Simulation summary

Q: What does PBEsol give for Mg₃Ca (Pm3̄m) (in the Mg₃Y lattice)?
A: The N(E) within ~0.2 eV of EF is 0.615 states/eV per atom, the orientationally averaged unscreened plasma frequency is 6.276 eV and the direction-averaged resistivity scaling figure of merit (ρ0λ) is 9.940 10⁻¹⁶ Ω m².

Q: What does MACE-MPA-0 (machine-learned potential) give for CrNi₄ (I4/m)?
A: The mean atomic volume is 11.1 Å³/atom.

Task: estimate the PBEsol+DMFT result for Zr₂TiPt₃GeSi₂ (Imm2).
Answer: largest screened d-shell local moment in the paramagnetic phase 0.051 Bohr magnetons and maximum instantaneous local moment of a d shell 1.561 Bohr magnetons

Task: estimate the r2SCAN result for zinc metagermanate (P1̄) (remark: without LO-TO splitting).
Answer: highest Γ-point phonon frequency 808 cm^-1

Task: estimate the PBEsol+DMFT result for TaMn₄Pt (F4̄3m).
Answer: largest screened d-shell local moment in the paramagnetic phase 0.662 Bohr magnetons, maximum instantaneous local moment of a d shell 2.123 Bohr magnetons and quasiparticle mass enhancement 1/Z 1.808

Task: estimate the revTPSS result for silver(II) sulfate (P1̄) (remark: doubtful: it includes the strain energy of another functional's geometry).
Answer: ΔEf -0.83 eV per atom

Task: estimate the EV93 result for yttrium fluoroselenide (C2/m).
Answer: average high-frequency dielectric constant 5.203 and polarization-averaged long-wavelength refractive index 2.281

Task: estimate the LDA result for SnO (Pca21) (at 6 GPa).
Answer: theoretical energy band gap 0.93 eV
As measured, SnO (P4/nmm) at ambient pressure has a band gap of 0.7 eV.

Q: What does HSE06 give for MnAlTe (F4̄3m) (in the MnRhTe lattice) (remark: doubtful)?
A: The softest optical mode frequency at q = 0 (negative if unstable) is 97.61 cm^-1.

Task: estimate the r2SCAN result for Sc6Sn2O (Fm-3m) (remark: without LO-TO splitting).
Answer: highest Γ-point phonon frequency 387 cm^-1

Q: What does r2SCAN give for PbLaNaSeTe₂ (Cmcm) (remark: without LO-TO splitting)?
A: The highest Γ-point phonon frequency is 240 cm^-1.

Task: estimate the r2SCAN result for PtAg₄Sn (C2/m) (remark: doubtful).
Answer: N(E) within ~0.2 eV of EF 0.277 states/eV per atom

Task: estimate the PBEsol result for NbW₂Mo₉ (Immm) ((010) plane strained biaxially by +0.75%).
Answer: softest optical mode frequency at q = 0 (negative if unstable) 135.4 cm^-1

Task: estimate the LDA result for LaFe₂ (Fd3̄m).
Answer: N(E) within ~0.2 eV of EF 1.176 states/eV per atom, electron spin polarization in an energy window around EF -38.81 % and maximum spin magnetic moment on a single atom 1.689 Bohr magnetons

Task: estimate the revTPSS result for La₂Cu (R3̄m).
Answer: N(E) within ~0.2 eV of EF 1.389 states/eV per atom and average Fermi velocity 3.041 10⁵ m/s

Task: estimate the r2SCAN result for RbNa₂CuO₂ (I4/mmm).
Answer: static relative permittivity 13.2